Simulation summary

DFT-PBEsol gives Ni3In (space group P63/mmc) (-2.4% uniaxial strain along [0001], other dimensions held) a density of states within about 0.2 eV of the Fermi energy of 1.073 states/eV per atom, a spin polarization P close to the Fermi level of -34.17 %, a maximum local spin moment of 0.162 μ_B, a strain energy per atom of 7.272 meV atom⁻¹ and a uniaxial normal stress (compression negative) of -8.308 GPa.
r2SCAN+D3(BJ)-ATM+SOC predicts that hexagonal W2N3 (pressurized to 4.5 GPa) has a density of states within about 0.2 eV of the Fermi energy of 0.360 states/eV per atom.
TM predicts that AlW2C (space group P6_3/mmc) (shear strain of +3.38% between the [11-20] and [0001] directions) has a density of states within about 0.2 eV of the Fermi energy of 0.663 states/eV per atom.
LDA (VWN) gives Ni3Ta (space group Pmmn) a density of states within about 0.2 eV of the Fermi energy of 0.617 states/eV per atom.
DFT-PBEsol gives Ga2Co4Y2La (space group C2/m) (uniaxially strained by +0.75% along [001]) a density of states within about 0.2 eV of the Fermi energy of 0.912 states/eV per atom, a spin polarization P close to the Fermi level of -9.69 %, a maximum local spin moment of 0.470 μ_B, a strain energy per atom of 0.209 meV atom⁻¹ and a uniaxial normal stress (compression negative) of 0.540 GPa.
HSEsol gives Ta2Ge (space group I4/mcm) a density of states within about 0.2 eV of the Fermi energy of 0.426 states/eV per atom.
MS-B86bl predicts that Ni2YbAs2 (space group I4/mmm) (ε_biax = +1% in the (100) plane) has a density of states within about 0.2 eV of the Fermi energy of 0.470 states/eV per atom, a strain energy per atom of 1.975 meV atom⁻¹ and an avg. in-plane stress (+ = tension) of 2.173 GPa.
AM05 predicts that Al2CoRu2 (space group I4/mmm) has a density of states within about 0.2 eV of the Fermi energy of 0.855 states/eV per atom, a spin polarization P close to the Fermi level of -30.62 % and a maximum local spin moment of 1.903 μ_B.
DFT-PBEsol predicts that ordered Mg0.875Cd0.125 (space group P-6m2) (remark: doubtful) has a density of states within about 0.2 eV of the Fermi energy of 0.324 states/eV per atom.
DFT-PBEsol gives AlW5 (space group C2/m) a density of states within about 0.2 eV of the Fermi energy of 0.534 states/eV per atom, a VRH shear modulus G of 127.7 GPa, an aggregate Young's modulus Y (VRH) of 331.4 GPa, a Poisson's ratio from the Hill-averaged bulk and shear moduli of 0.297, a polycrystalline P-wave velocity of 5.122 km/s and an aggregate shear-wave velocity VS of 2.750 km/s.
PBEsol+SOC predicts that AgCoFeV (space group Pmmm) (remark: doubtful) has a density of states within about 0.2 eV of the Fermi energy of 0.856 states/eV per atom, a maximum local spin moment of 1.748 μ_B and a magnitude of the largest atomic orbital magnetic moment of 0.050 μ_B.
DFT (LDA) predicts that Al2MnTa (space group P4/mmm) (same cell size and shape as VMnAl2) has a density of states within about 0.2 eV of the Fermi energy of 0.520 states/eV per atom, a spin polarization P close to the Fermi level of -42.46 % and a maximum local spin moment of 1.730 μ_B.